First-principles data

r²SCAN predicts that a single additional Sn atom in hexagonal NbB$_{2}$ [P6/mmm, hexagonal] (B-site kick-out, with the displaced B kept in the cell) has a local magnetic moment on Sn of 0 μ_B, a relaxation volume of 31.1 Å^3, a closest Sn-B contact of 2.10 Å and a closest Sn-Nb contact of 2.65 Å.